Computed values

1. polar orthorhombic (Pca21) ZrO2 with Sn on 6.25% of the cation sites, (001) film at -2% biaxial strain, one quasi-random Zr30Sn2O64 cell: r2SCAN+rVV10 mean Bader charge of Sn 2.62 e, mean Bader charge of Zr 2.69 e, mean Bader charge of O -1.34 e